{"compound": "Ta2Ti4C5(1 1 0) surface", "space_group": "#12", "system": "4.4 Å film", "method": "PBEsol+DMFT", "calculated band gap [eV]": 0.00}